Computed values

HSE gives Mg5CdSe6 in Cm an enthalpy of formation of -1.30 eV/atom.
HSE gives La2AgPt5Al4 in Cmmm an enthalpy of formation of -1.10 eV/atom.